Computed values

PrCoIn2 (Cmmm), double counting: fixed, bands: r2scan, kelvin: 600 by r2SCAN+DMFT at 600 K with a fixed double counting, paramagnetic (remark: 4f levels left out; 4f moments left out) -> DMFT gap in the paramagnetic phase 0.0 eV, mass enhancement m*/m from DFT+DMFT 1.34, γ_DMFT per f.u. 10.4 mJ/(mol K²), maximum single-axis long-lived local moment of the paramagnetic phase from DMFT 0.35 μB, largest equal-time local moment ⟨m_z²⟩^(1/2) from dynamical mean-field theory (DMFT) 1.47 μB
Li5AsO (Pnma) by r2SCAN meta-GGA -> enthalpy of formation -1.29 eV per atom
Mn9RuSn2 (P-3m1) by r2SCAN meta-GGA (remark: the magnetic order is undecided) -> total magnetic moment per atom 0.29 μB per atom
Fe3Co2Al8 (I-43m), (211) surface plane by r2SCAN meta-GGA -> surface energy γ 1.68 J m⁻²
Ru2InSb5 (P21) by r2SCAN+rVV10 -> total magnetic moment per atom 0.00 μB per atom
B3N3I2 (Cm) by r2SCAN+rVV10 -> enthalpy of formation -1.03 eV per atom
MoF4 (Fdd2) by r2SCAN+U+rVV10 -> average volume per atom 13.4 Å^3/atom
GeSe3 (Cc) by r2SCAN+rVV10 -> enthalpy of formation -0.18 eV per atom
Ni2NbO5 (I4mm) by r2SCAN+U -> average volume per atom 14.1 Å^3/atom
CoO2 (Pbcn) by r2SCAN+U -> volumetric mass density 5.98 g/cc, N(E_F) 0.113 per eV per atom
MnRuSi (P-62m) by r2SCAN meta-GGA -> energy gain ΔE of the spin-spiral (SS) state vs. the lowest collinear state 0.0 meV per magnetic atom, spin-spiral rotation angle per unit length 0 ° per nm, spin-spiral turn angle between the closest neighbors that turn, measured from collinear alignment 0.00 °, relative reduction in the energy cost of a spin twist due to competing magnetic couplings 45 %
Li8V5S14 (P21/m) by r2SCAN meta-GGA -> total magnetic moment per atom 0.19 μB per atom
Li3BaHoO4 (Pnma) by r2SCAN meta-GGA (remark: 4f moments left out) -> total magnetic moment per atom 0.00 μB per atom
Ni2CoMoO6 (P-1) by r2SCAN+U -> max. atomic moment 2.58 μB, spontaneous magnetization 0.11 T, energy advantage of parallel spin alignment over the best alternative arrangement -27 meV per magnetic atom
LiSiBO4 (I-4) by G0W0@r2SCAN -> offset of the lowest direct bandgap above the fundamental bandgap in one-shot GW before excitonic corrections 0.55 eV
LiBe4P3 (Cm), (30-1) surface plane by r2SCAN meta-GGA -> surface energy γ 0.56 J m⁻²
Li2Nb3O3 (C2/m) by r2SCAN meta-GGA -> enthalpy of formation -1.92 eV per atom
Ga4Ge3 (C2/c) by r2SCAN meta-GGA -> average volume per atom 21.3 Å^3/atom
Sc2S3 (Pbcn) by r2SCAN+rVV10 -> enthalpy of formation -2.14 eV per atom; vs measured: Sc2S3 (Fddd): formation enthalpy -1171.5 kJ/mol, or -2.4284 eV/atom (298 K)
Li3FeN2 (I-42d) by r2SCAN meta-GGA -> average volume per atom 9.0 Å^3/atom
CsNaLaTaO5 (P4/nmm) by r2SCANh -> enthalpy of formation -2.99 eV per atom
half-Heusler ScNiSb (F-43m), (331) surface, no spin by r2SCAN meta-GGA (remark: may be polar) -> surface energy γ 1.69 J m⁻²
LaMgTiN3 (Cmcm) by r2SCAN meta-GGA -> calculated smallest direct band-gap energy E_g,dir 0.82 eV
Sc3In3N2O2F20 (P-1) by r2SCAN meta-GGA -> average volume per atom 13.7 Å^3/atom